non-crystalline InGaZnO4 formed by cooling at 270 kelvin per picosecond, Ga atom (bonded to 4 O; 3.94 Å from the defect) at an O vacancy (charge 0; the missing O was bonded to 2 In and 1 Ga; nearest metals In at 1.7 Å, In at 1.8 Å, Ga at 2.4 Å, Ga at 3.5 Å and In at 3.7 Å) by HSE06 on r²SCAN geometries (remark: such values missed their lab check; a learned potential made the glass; includes a lasting rearrangement of the glass; the sign means little, as η is near 1) => quadrupole coupling C_Q of ⁷¹Ga -10.1 MHz
amorphous In-Ga-Zn-O (In:Ga:Zn = 1:2:1), Ga atom (bonded to 4 O at 1.79 to 1.91 Å) (the higher in coupling of 2 such), quenched sample no. 4, free of defects by r²SCAN with semicore states (remark: such values missed their lab check; a learned potential made the glass; the sign means little, as η is near 1) => quadrupole coupling C_Q of ⁷¹Ga 16.3 MHz
Ga2O3 (amorphous), Ga atom (bonded to 4 O at 1.86 to 1.90 Å), quenched sample no. 1, free of defects by DFT (r2SCAN) (remark: such values missed their lab check; a learned potential made the glass) => quadrupole coupling C_Q of ⁷¹Ga 14.5 MHz, field-gradient asymmetry η 0.75
a-Ga-Zn-O (cation ratio Ga:Zn = 5:1), Ga atom (bonded to 5 O; 2.52 Å from the defect) at interstitial H (charge +1; as a hydroxyl; nearest metals Ga at 2.5 Å, Ga at 2.5 Å, Zn at 2.5 Å, Zn at 2.5 Å and Ga at 2.6 Å) by DFT (r2SCAN) (remark: such values missed their lab check; a learned potential made the glass; includes a lasting rearrangement of the glass) => quadrupole coupling C_Q of ⁷¹Ga -23.8 MHz, field-gradient asymmetry η 0.71
amorphous In-Ga-Zn-O (In:Ga:Zn = 1:3:2), Ga atom (bonded to 5 O at 1.84 to 1.99 Å), quenched sample no. 3, free of defects by LAK on r²SCAN geometries (remark: such values missed their lab check; a learned potential made the glass; the sign means little, as η is near 1) => quadrupole coupling C_Q of ⁷¹Ga -7.0 MHz
a-In-Ga-O (cation ratio In:Ga = 3:1), Ga atom (bonded to 4 O; 2.80 Å from the defect) at interstitial H (charge -1; as a hydroxyl; nearest metals Ga at 2.4 Å, Ga at 2.5 Å, In at 2.7 Å, Ga at 2.8 Å and In at 3.0 Å) by DFT (r2SCAN) (remark: such values missed their lab check; a learned potential made the glass; it may ionize in a larger cell; metals trap two of the electrons, and in HSE06 such forms are almost never as stable as charge +1; includes a lasting rearrangement of the glass) => quadrupole coupling C_Q of ⁷¹Ga 19.9 MHz, field-gradient asymmetry η 0.48
amorphous In-Ga-Zn-O (In:Ga:Zn = 2:1:1), Ga atom (bonded to 4 O at 1.80 to 1.94 Å), quenched sample no. 4, free of defects by LAK on r²SCAN geometries (remark: such values missed their lab check; a learned potential made the glass) => quadrupole coupling C_Q of ⁷¹Ga -30.4 MHz
amorphous In-Ga-Zn oxide (In:Ga:Zn = 2:2:1), Ga atom (with a share of the trapped electrons; neighbours O at 1.83, 1.92 and 1.93 Å; nearest metal In at 2.58 Å; 2.47 Å from the defect) at interstitial H (charge -1; as a hydroxyl; nearest metals Zn at 2.4 Å, Ga at 2.5 Å, In at 2.5 Å, In at 3.0 Å and Ga at 3.2 Å) by DFT (r2SCAN) (remark: such values missed their lab check; a learned potential made the glass; it may ionize in a larger cell; metals trap two of the electrons, and in HSE06 such forms are almost never as stable as charge +1; the sign means little, as η is near 1) => quadrupole coupling C_Q of ⁷¹Ga 22.6 MHz, field-gradient asymmetry η 0.90